Calculated properties

* otherwise H-covered diamond(001)-2×1, reaction H(g) + F* → HF(g) (abstraction by a radical) at a surface C atom, a neighbouring C bears H, 1.01 nm² cell: rev-vdW-DF2//r2SCAN+rVV10 (remark: not checked against measurements) adsorption energy before reaction (negative if bound) -0.07 eV, reaction energy (from the separated reactants to the separated products) -0.75 eV, reaction energy (from the separated reactants to the adsorbed products, before desorption) -1.25 eV, desorption energy of the gaseous product 0.50 eV